DFT results

## SrCu2SiS4 (I-42m, No. 121), Bi(Si) center, on 1 of 4 sublattice sites
DFT-LDA results
remark: doubtful: it includes the strain energy of another functional's geometry
ΔE_sub: 3.31 eV

## RbKAlF5 (Pmmm), Tl substituting for K, 1 in 4
r2SCAN meta-GGA results
ΔE_sub: 2.45 eV

## ScPdIn5 (P4/mmm, No. 123), Zr(Sc) center, on 1 of 4 sublattice sites
r2SCAN+SOC results
remark: doubtful: it includes the strain energy of another functional's geometry
ΔE_sub: 0.54 eV

## ordered NbAs0.5P0.5 (C2, No. 5), C(P) center (site 2 of 2), on 1 of 9 sublattice sites
HSE06 hybrid DFT results
remark: doubtful: it includes the strain energy of another functional's geometry
ΔE_sub: 3.02 eV